When VNiPt in Cmcm, orthorhombic is calculated with r2SCAN meta-GGA, the compression modulus is 236 GPa.